First-principles data

| crystal | symmetry | method | net magnetic moment μ [μB/atom] |
|---|---|---|---|
| Ti4Cu3BaO12 | Im-3 | r²SCAN+U | 0.00 |
| Cu5Sr2F14 | C2/c | r²SCAN+U | 0.00 |